Crystal, System, Theory, Remark, Total force on the impinging particle [eV/Å], Internuclear distance between the projectile and the closest Pt atom [angstrom], Projectile depth below the topmost host atom (negative if above) [angstrom], Projectile KE [eV]
bare (111) face of Pt, "one impact of a neutral 6.8 eV Xe atom, incident at 30° from the normal, on a line that passes 0.39 Å from Pt at the top and 0.99 Å from Pt 2.3 Å below the top, slab at 0 K, at the moment of the greatest force on the projectile", r2SCAN molecular dynamics, "one trajectory, not a mean", 17.7, 2.06, -1.87, 1.58